Calculations on Y5Fe2Cu (space group I4/mcm) with DFT-r2SCAN yield a mean Bader charge (Y) of 1.24 e, a mean Bader charge (Fe) of -1.90 e and a mean Bader charge (Cu) of -2.38 e. With r²SCAN+U, we obtain for CaMnO3 (space group Cmcm) a mean Bader charge (Ca) of 1.57 e, a mean Bader charge (Mn) of 1.99 e and a mean Bader charge (O) of -1.19 e. Calculations on monoclinic Cl3Cs6HI2 (space group #12) with r²SCAN+rVV10 yield a mean Bader charge (Cs) of 0.83 e, a mean Bader charge (H) of -0.79 e, a mean Bader charge (I) of -0.80 e and a mean Bader charge (Cl) of -0.86 e. Calculations on rhombohedral Ag12GaMg7 (space group #160) with DFT-r2SCAN yield a mean Bader charge (Mg) of 1.57 e, a mean Bader charge (Ag) of -0.91 e and a mean Bader charge (Ga) of -0.04 e. With DFT-r2SCAN, we obtain for CaMg11Pd (space group C2/m) a mean Bader charge (Ca) of 1.33 e and a mean Bader charge (Pd) of -5.94 e. Calculations on orthorhombic Ir3Pt3Zr2 (space group #47) with DFT-r2SCAN yield a mean Bader charge (Zr) of 1.90 e, a mean Bader charge (Ir) of -0.59 e and a mean Bader charge (Pt) of -0.67 e. Calculations on Ba2CaPt (space group Pnna) with DFT-r2SCAN yield a mean Bader charge (Ba) of 0.87 e, a mean Bader charge (Ca) of 0.61 e and a mean Bader charge (Pt) of -2.35 e. Calculations on rhombohedral GeP3Te3Y8 (space group #166) with r²SCAN+rVV10 yield a mean Bader charge (Y) of 1.62 e, a mean Bader charge (Ge) of -2.09 e, a mean Bader charge (P) of -2.12 e and a mean Bader charge (Te) of -1.50 e. Calculations on monoclinic Al2Ca3Pd4 (space group #12) with DFT-r2SCAN yield a mean Bader charge (Ca) of 1.39 e, a mean Bader charge (Pd) of -1.68 e and a mean Bader charge (Al) of 1.28 e. Calculations on Rb3Np2ZrSe6 (space group C2/m) with r²SCAN+rVV10 yield a mean Bader charge (Rb) of 0.78 e, a mean Bader charge (Np) of 1.76 e, a mean Bader charge (Zr) of 1.87 e and a mean Bader charge (Se) of -1.29 e. Calculations on monoclinic CaH2O2 (space group #15) with DFT-r2SCAN yield a mean Bader charge (Ca) of 1.62 e, a mean Bader charge (O) of -1.36 e and a mean Bader charge (H) of 0.55 e. With r²SCAN+rVV10, we obtain for monoclinic C8H16O5Sn (space group #15) a mean Bader charge (Sn) of 2.08 e, a mean Bader charge (H) of 0.09 e, a mean Bader charge (C) of 0.36 e and a mean Bader charge (O) of -1.26 e. With DFT-r2SCAN, we obtain for orthorhombic SrGa3CmO7 (space group #35) a mean Bader charge (Sr) of 1.66 e, a mean Bader charge (Ga) of 1.89 e, a mean Bader charge (Cm) of 2.20 e and a mean Bader charge (O) of -1.36 e. Calculations on triclinic C16H20N10O4S2Zn (space group #2) with r²SCAN+rVV10 yield a mean Bader charge (Zn) of 1.40 e, a mean Bader charge (C) of 0.53 e, a mean Bader charge (O) of -1.26 e, a mean Bader charge (N) of -1.15 e, a mean Bader charge (H) of 0.32 e and a mean Bader charge (S) of 0.13 e. With DFT-r2SCAN, we obtain for CsCl-type PdYb a mean Bader charge (Yb) of 1.36 e and a mean Bader charge (Pd) of -1.36 e. Calculations on C16H14N2O4Zn (space group P-1) with r²SCAN+rVV10 yield a mean Bader charge (N) of -1.35 e, a mean Bader charge (H) of 0.08 e, a mean Bader charge (Zn) of 1.33 e, a mean Bader charge (C) of 0.33 e and a mean Bader charge (O) of -1.26 e. With DFT-r2SCAN, we obtain for orthorhombic IrLa3Ni3 (space group #63) a mean Bader charge (La) of 1.20 e, a mean Bader charge (Ni) of -0.74 e and a mean Bader charge (Ir) of -1.35 e. With DFT-r2SCAN, we obtain for alpha-H2Mg a mean Bader charge (Mg) of 1.68 e and a mean Bader charge (H) of -0.84 e. Calculations on HfTiPd (space group P4/mmm) with DFT-r2SCAN yield a mean Bader charge (Hf) of 0.49 e, a mean Bader charge (Ti) of 0.97 e and a mean Bader charge (Pd) of -1.46 e. With DFT-r2SCAN, we obtain for tetragonal Cu2NiSc (space group #119) a mean Bader charge (Sc) of 1.52 e, a mean Bader charge (Ni) of -0.58 e and a mean Bader charge (Cu) of -0.47 e. Calculations on monoclinic AgMg2Zn6 (space group #12) with DFT-r2SCAN yield a mean Bader charge (Mg) of 1.53 e, a mean Bader charge (Ag) of -1.44 e and a mean Bader charge (Zn) of -0.27 e. Calculations on rhombohedral Ag3Au2Mg (space group #155) with DFT-r2SCAN yield a mean Bader charge (Mg) of 1.61 e, a mean Bader charge (Ag) of -0.08 e and a mean Bader charge (Au) of -0.68 e. With DFT-r2SCAN, we obtain for MoIrZn (space group P4mm) a mean Bader charge (Mo) of 0.75 e, a mean Bader charge (Ir) of -0.83 e and a mean Bader charge (Zn) of 0.08 e. Calculations on RbTmSnBr6 (space group P312) with r²SCAN+rVV10 yield a mean Bader charge (Rb) of 0.86 e, a mean Bader charge (Tm) of 2.04 e, a mean Bader charge (Sn) of 1.22 e and a mean Bader charge (Br) of -0.69 e.